First-principles data

According to HSE06, the Fe_Mo+O_S complex, two substituents on neighbouring sites, in isolated free-standing monolayer 2H-MoS₂ (remark: such sites, shapes and spins missed their lab check) has a distance from the Fe atom to its nearest neighbour, O (charge +1) of 2.21 Å, a Bader charge of the Fe atom (charge +1) of 1.07 e, a distance from the O atom to its nearest neighbour, Mo (charge +1) of 1.99 Å, a Bader charge of the O atom (charge +1) of -1.08 e, a distance from the Fe atom to its nearest neighbour, O (charge 0) of 2.10 Å and a Bader charge of the Fe atom (charge 0) of 1.23 e.

At the HSE06 level, a Fe(Y) center in YAG (YAG) shows a distance from the Fe atom to its nearest neighbour, O (charge +2) of 1.95 Å, a displacement of the Fe atom from the lattice site (charge +2) of 0.63 Å, a distance from the Fe atom to its nearest neighbour, O (charge +1) of 1.96 Å, a displacement of the Fe atom from the lattice site (charge +1) of 0.61 Å, a distance from the Fe atom to its nearest neighbour, O (charge 0) of 2.10 Å and a displacement of the Fe atom from the lattice site (charge 0) of 0.40 Å.

According to HSE06, a Fe(La) center in hexagonal lanthanum oxide [No. 164] has a distance from the Fe atom to its nearest neighbour, O (charge +3) of 1.89 Å, a displacement of the Fe atom from the lattice site (charge +3) of 0.61 Å, a distance from the Fe atom to its nearest neighbour, O (charge +2) of 1.89 Å, a displacement of the Fe atom from the lattice site (charge +2) of 0.61 Å, a distance from the Fe atom to its nearest neighbour, O (charge 0) of 1.90 Å and a displacement of the Fe atom from the lattice site (charge 0) of 0.76 Å.